DFT results

1T-SnSSe, freestanding sheet, 4 layers thick; PBEsol+D3(BJ)+SOC (remark: doubtful); ionization energy 6.22 eV
InGa2P3 (space group Imm2), (010) surface, 11.8 Å film; HSE06@PBE; ionization energy 5.71 eV
W₂MoS₆ (space group #8), freestanding sheet, 2 layers thick; WC (remark: doubtful); ionization energy 5.34 eV
(110)-oriented NbCoPb surface (space group #216), 10.6 Å thick film; PBEsol; ionization energy 4.32 eV
(010)-oriented LuSc₂N₃ surface (space group #71), 4.6 Å thick film; PBE; ionization energy 3.13 eV
(100)-oriented ordered In₀.₅Ga₀.₅P surface (space group #31), 6.0 Å thick film; HSE06@PBE; ionization energy 5.94 eV
TiSnTeSSe₂, freestanding sheet; r2SCAN; ionization energy 5.79 eV
(11-20)-oriented ordered InP₀.₆As₀.₄ surface (space group #160), 4.2 Å thick film; PBEsol; ionization energy 5.27 eV